Simulation summary

compound  case  method  remark  ferroelectric switching energy barrier [meV per formula unit]
polar orthorhombic (Pca21) HfO2 with Y on 12.5% of the cation sites and compensating vacancies on 3.12% of the O sites  (111) film at -2% biaxial strain, one quasi-random Hf28Y4O62 cell, lowest unconstrained path found for polarization reversal in 32 formula units  LDA  not checked against measurements  54.7